Computed values

[RPBE on rescaled r2SCAN geometries] Cu (Fm-3m), Al-Al pair (Al on Cu's site), 108-site supercell, 4.39 Å apart, on lattice sites 4.37 Å apart, sharing 2 host neighbours (remark: the same calculation in r2SCAN missed its lab check on indium's pairs in Cu and Ag; may not be converged with the k-mesh): binding energy (positive for attraction) = 0.003 eV